First-principles data

formula, space group, case, theory, remark, result
low quartz (SiO2), -, "vacancy-Hf pair (Vac_O–Hf_Si), charge +1, spin 1/2, about C1 symmetry, nucleus: O with 1 Si at 1.62 Å and 1 Hf at 1.88 Å, 4.02 Å from the atom with the most spin", r2SCAN on HSE06 geometries, this charge is never the stable one; in a test radical the isotropic part was over 25% off the all-electron value, isotropic part of the ¹⁷O hyperfine tensor -3.85 MHz; ¹⁷O dipolar hyperfine coupling T (A∥ = a_iso + 2T) -0.47 MHz
baddeleyite-type HfO2, -, "vacancy-In pair (Vac_O–In_Hf), charge 0, spin 1/2, on the O site with 3 Hf at a mean 2.08 Å, about C1 symmetry, nucleus: O with 2 Hf at 2.01 to 2.09 Å and 1 In at 2.12 Å, 2.12 Å from the atom with the most spin", DD-PBE0 on HSE06 geometries, this charge is never the stable one, isotropic part of the ¹⁷O hyperfine tensor -41.6 MHz; ¹⁷O dipolar hyperfine coupling T (A∥ = a_iso + 2T) -6.83 MHz; ¹⁷O nuclear quadrupole coupling e²Qq/h -2.64 MHz; integrated spin magnetization in the atom's Voronoi volume 0.052 electrons
anatase TiO2, I41/amd, "Ti-site Al (Al_Ti), charge +1, spin 1, about Cs symmetry, nucleus: O with 1 Al at 1.87 Å and 2 Ti at 1.88 to 2.04 Å, 2.65 Å from the atom with the most spin, mean of 2 alike", PBEsol on HSE06 geometries, "a lower, rearranged state exists", isotropic part of the ¹⁷O hyperfine tensor -3.92 MHz; ¹⁷O dipolar hyperfine coupling T (A∥ = a_iso + 2T) -5.60 MHz; ¹⁷O nuclear quadrupole coupling e²Qq/h -1.32 MHz; integrated spin magnetization in the atom's Voronoi volume 0.084 electrons
monoclinic ZrO2, P21/c, "N on O's site, charge 0, spin 1/2, on the O site with 3 Zr at a mean 2.09 Å, about C1 symmetry, nucleus: O with 3 Zr at 2.04 to 2.17 Å, 2.79 Å from the atom with the most spin", PBEsol on HSE06 geometries, this charge is never the stable one, isotropic part of the ¹⁷O hyperfine tensor -9.68 MHz; ¹⁷O dipolar hyperfine coupling T (A∥ = a_iso + 2T) -7.48 MHz; integrated spin magnetization in the atom's Voronoi volume 0.047 electrons
α-Al2O3, R-3c, "Si on Al's site next to interstitial H, charge -1, spin 1/2, about C3 symmetry, nucleus: O with 4 Al at 1.85 to 1.98 Å, 3.94 Å from the atom with the most spin, mean of 3 alike", PBEsol on HSE06 geometries, -, isotropic part of the ¹⁷O hyperfine tensor -6.99 MHz; ¹⁷O dipolar hyperfine coupling T (A∥ = a_iso + 2T) -0.45 MHz; ¹⁷O nuclear quadrupole coupling e²Qq/h 2.17 MHz; integrated spin magnetization in the atom's Voronoi volume 0.003 electrons
wurtzite ZnO, P63mc, "Zn-site Pt (Pt_Zn), charge +1, spin 1/2, about Cs symmetry, nucleus: O with 3 Zn at 1.93 to 2.03 Å and 1 Pt at 2.03 Å, 2.03 Å from the atom with the most spin, mean of 2 alike", DD-PBE0 on HSE06 geometries, -, isotropic part of the ¹⁷O hyperfine tensor -5.71 MHz; ¹⁷O dipolar hyperfine coupling T (A∥ = a_iso + 2T) -8.48 MHz; ¹⁷O nuclear quadrupole coupling e²Qq/h -3.84 MHz; integrated spin magnetization in the atom's Voronoi volume 0.045 electrons
ZnGaInO4, P2/m, "Ga-site Ag (Ag_Ga), Ga and Zn ordered in rows, charge -1, spin 1/2, about Cs symmetry, nucleus: O with 2 Zn at 1.91 Å, 1 Ga at 1.96 Å and 1 Ag at 2.23 Å, 2.23 Å from the atom with the most spin", r2SCAN on HSE06 geometries, in a test radical the isotropic part was over 25% off the all-electron value, isotropic part of the ¹⁷O hyperfine tensor -25.8 MHz; ¹⁷O dipolar hyperfine coupling T (A∥ = a_iso + 2T) -12.6 MHz